Calculated properties

Within r²SCAN, the (110) face of AuAgSb (F-43m, no. 216) (18.2 Å thick film) is found to have a surface energy of 0.5 J/m2.